Compound, Space group, Theory, Formation energy [eV/atom], experimental value
AsTe, C2/m, DFT (r2SCAN), 0.0, -
Cs2Cd2BiSb (cesium cadmium bismuth antimonide), Pmm2, r2SCAN+rVV10, -0.5, -
Cd6Nb6O19Se2, I-42d, DFT (r2SCAN), -2.3, -
intermetallic AuZnIn, F-43m, DFT (r2SCAN), -0.2, -
intermetallic Y2Rh3Ga, R-3m, DFT (r2SCAN), -0.9, -
Ag3O2 (silver oxide), R-3m, DFT (r2SCAN), 0.0, -
Li2MoO4, P-42m, DFT (r2SCAN), -2.3, "Li2MoO4 (hexagonal, R-3): formation enthalpy -1521 kJ/mol"
NbOsB3, Cmcm, DFT (r2SCAN), -0.5, -
LaBiSe (lanthanum bismuth selenide), I4/mmm, DFT (r2SCAN), -1.6, -
CuScS2 (copper scandium sulfide), R-3m, DFT (r2SCAN), -1.4, -
Ta2AlC (tantalum aluminum carbide), P-3m1, DFT (r2SCAN), -0.4, -
Re3Ni, P63/mmc, DFT (r2SCAN), -0.1, -